According to r2SCANh, Ca8In15SbO32 (#8) (no spin) has a density of 5.58 g/cm³. According to HSE06, Pb3Mg2O8 (#186) has a volume of 13.2 Å³/atom.